Crystal & Symmetry & Method & Result \\
\hline
Bi1 Ga4 Sb2 Te1 & I-42m, No. 121 & r2SCAN+rVV10 & Bi 6p-band center vs. EF (occupied states) -3.72 eV; number of 5s electrons per antimony atom in filled states 1.5; Sb 5s-band center vs. EF (occupied states) -10.60 eV; number of 5p electrons per antimony atom in filled states 3.3; Sb 5p-band center vs. EF (occupied states) -4.06 eV; number of 5s electrons per tellurium atom in filled states 1.6 \\
Ca2Sn3O8 & P63mc & r2SCAN & stiffness coefficient c11 220 GPa; stiffness coefficient c12 108 GPa; stiffness coefficient c13 79.9 GPa; stiffness coefficient c33 122 GPa; stiffness coefficient c44 25.5 GPa \\
Ba2 Ca1 Cu1 F14 Fe2 & C2/c, No. 15 & r2SCAN+U & mean Ba Bader volume 23.4 Å^3; mean Ca Bader volume 11.3 Å^3; mean Cu Bader volume 9.1 Å^3; mean Fe Bader volume 7.2 Å^3; mean F Bader volume 13.7 Å^3 \\
Nb2 Si6 V1 & C222, No. 21 & r2SCAN & mean Nb Bader volume 13.4 Å^3; mean V Bader volume 10.2 Å^3; mean Si Bader volume 14.7 Å^3 \\
Ce1 Cs3 Te6 U2 & C2/m, No. 12 & r2SCAN+rVV10 & electron effective mass along a 0.85 m_0; electron effective mass along b 0.85 m_0; electron effective mass perpendicular to the ab plane 1.0 m_0 \\
Ba1 Br1 F5 Pb2 & P4/nmm, No. 129 & r2SCAN with spin–orbit coupling & VB spin splitting 0.00 meV; spin-splitting parameter α of the valence band 0.00 eV Å; CB spin splitting 0.00 meV; spin-splitting parameter α of the conduction band 0.00 eV Å \\
Mg14CoBi & P-6m2 & r2SCAN & mean atomic volume 22 Å³ per atom \\
Bi1 Sn1 Ti1 & Fddd, No. 70 & r2SCAN & number of 3d electrons per titanium atom in filled states 3.0; Ti 3d-band center vs. EF (occupied states) -1.42 eV; number of 5s electrons per tin atom in filled states 1.6; Sn 5s-band center vs. EF (occupied states) -7.07 eV; number of 5p electrons per tin atom in filled states 2.7; Sn 5p-band center vs. EF (occupied states) -2.63 eV \\